indium beta-alumina (InAl11O17): calculated and measured properties

Lattice constant a: calculated: r²SCAN 5.597 Å | lab: 5.599 Å (beta alumina, ideal formula; beta alumina normally has excess cation)
Lattice constant c: calculated: r²SCAN 22.86 Å | lab: 22.9 Å (beta alumina, ideal formula; beta alumina normally has excess cation)